Simulation summary

formula; symmetry; case; theory; result
Li3MgTaO5; P-1; -; DFT-PBEsol; "density 5.47 g/cm³; energy above competing phases -3 meV/atom"
P2 Te3 Zr4; P-3m1, no. 164; -; r2SCAN+rVV10; net magnetic moment 0.00 μB/atom
Al6 Co2 Mg1 O12; I4_1/amd, no. 141; neutral O vacancy (V_O); r2SCAN+U; change of the net moment by a vacancy 0.00 μB
calcite-type GaBO3; R-3c; -; DFT-r2SCAN; "shear modulus 117 GPa; Young's modulus 297 GPa"
As8 Co13 Mn8(101); I-4m2, no. 119; -; DFT-r2SCAN; surface energy 1.57 J/m2
Co1 Ni9(010); Cmc2_1, no. 36; -; DFT-r2SCAN; adsorption energy of whole H2O in r2SCAN -0.53 eV
As4 W5; I4/m, no. 87; -; DFT-PBEsol; "density 13.53 g/cm³; energy above competing phases 20 meV/atom; states at Fermi level 0.37 per eV per atom"
cubic Laves phase GdAl2; -; -; DFT-r2SCAN; formation energy -0.57 eV/atom